Formula, System, Method, Remark, ⁷¹Ga QCC (C_Q) [MHz], Asymmetry ηQ of the quadrupole coupling tensor
amorphous InGaZnO4 (cooled at 3 K/ps), "Ga atom (bonded to 4 O at 1.79 to 1.90 Å), defect-free, quenched sample 3", r2SCAN, such values missed their lab check; a learned potential made the glass, 13.3, 0.43